* InGa2Al3As6 in Pmm2, neutral As interstitial, 24-atom cell, from the pure elements: PET-OMat-S+D3(BJ) (machine-learned potential) formation energy 2.89 eV
* RaCuB2O5 in C2, Cu_i^{0} center, 27-atom cell, from the pure elements: DFT (r2SCAN) formation energy 1.78 eV
* Ti3WMo2B4 in Amm2, H_i^{0} center, 30-atom cell, from the pure elements: hybrid DFT (HSE06) (remark: doubtful: it includes the strain energy of another functional's geometry) formation energy -0.16 eV
* Co8Ni in I4/mmm, V_Co^{0} center (next to 11 Co and 1 Ni), 27-atom cell, Ni-rich: DFT (r2SCAN) formation energy 1.67 eV
* V3Sn in P4/mmm, neutral vanadium antisite on the Sn site, 32-atom cell, V-rich: r2SCAN+SOC (remark: doubtful: it includes the strain energy of another functional's geometry) formation energy 0.29 eV
* Sc3InAl2N6 in P2/m, Al_Sc^{0} center (site 1 of 2), 24-atom cell, from the pure elements: DFT (PBEsol) formation energy 1.51 eV
* CsSc3Cu2Te6 in C2/m, V_Te^{0} center (next to 4 Sc), 36-atom cell, from the pure elements: DFT-LDA (remark: doubtful: it includes the strain energy of another functional's geometry) formation energy 3.74 eV
* H6Cu3NiO6Cl2 in R-3m, V_Cu^{0} center, 36-atom cell, from the pure elements: DFT (r2SCAN) formation energy 2.82 eV
* SrFe2PAs in I4mm, V_Fe^{0} center, 25-atom cell, from the pure elements: DFT (r2SCAN) formation energy 0.55 eV
* MgSc2Hf in R-3m, V_Mg^{0} center, 36-atom cell, from the pure elements: r2SCAN+rVV10 formation energy 1.73 eV
* V3Al in Cmmm, Vac_V^{0} center (next to 4 Al and 10 V), 36-atom cell, Al-rich: SevenNet-l3i5 (machine-learned potential) formation energy 1.99 eV
* Mg2Pb2Se3Te in P1, V_Mg^{0} center (next to 5 Se and 1 Te), 32-atom cell, from the pure elements: BEEF-vdW (remark: doubtful: it includes the strain energy of another functional's geometry) formation energy 2.83 eV
* Hg3Zn5S8 in Pm, V_Hg^{0} center (site 1 of 3), 32-atom cell, from the pure elements: MACE-MPA-0+D3(BJ) (machine-learned potential) formation energy 1.99 eV
* Hf2TiMo3N6 in P1, V_Mo^{0} center (site 3 of 3), 36-atom cell, from the pure elements: optPBE-vdW (remark: doubtful: it includes the strain energy of another functional's geometry) formation energy 0.84 eV
* Cs3Au2I in P4/mmm, neutral Au vacancy, 24-atom cell, from the pure elements: DFT (PBEsol) formation energy 0.26 eV
* Sc2Rh5GaB2 in P4/mbm, neutral B-on-Ga antisite, 40-atom cell, from the pure elements: hybrid DFT (HSE06) (remark: doubtful: it includes the strain energy of another functional's geometry) formation energy 2.65 eV
* Sc5CO5 in C2/m, V_O^{0} center (site 1 of 3), 33-atom cell, from the pure elements: DFT (PBEsol) formation energy 6.86 eV
* NbPd6Sn in P4/mmm, V_Pd^{0} center (next to 2 Nb, 8 Pd and 2 Sn), 32-atom cell, from the pure elements: PET-OMAD-S (machine-learned potential) formation energy 1.86 eV
* CsGdMnSe3 in Cmcm, V_Cs^{0} center, 36-atom cell, from the pure elements: DFT (PBEsol) (remark: not the ground state) formation energy 2.85 eV
* MgY2N in P6_3/mmc, V_Mg^{0} center, 32-atom cell, from the pure elements: DFT (r2SCAN) formation energy 1.38 eV
* BaGa in P6_3/mmc, Ga_Ba^{0} center, 24-atom cell, Ba-rich: optB88-vdW (remark: doubtful: it includes the strain energy of another functional's geometry) formation energy 0.46 eV
* AuAgCu2 in P4/mmm, V_Au^{0} center, 32-atom cell, from the pure elements: vdW-DF-cx (remark: doubtful: it includes the strain energy of another functional's geometry) formation energy 1.90 eV
* Mg4Ag3Sn in R-3m, Mg_Sn^{0} center, 32-atom cell, from the pure elements: hybrid DFT (HSE06) (remark: doubtful: it includes the strain energy of another functional's geometry) formation energy 0.29 eV
* Ba8RhPtAg2 in P2/m, neutral Rh interstitial, 24-atom cell, from the pure elements: DFT (r2SCAN) formation energy 0.24 eV